Compound	Space group	Functional	Remark	Hole conductivity effective mass (directional harmonic mean) [m_0]
PbLa2SnO6	R3	GGA-PBE	doubtful	2.474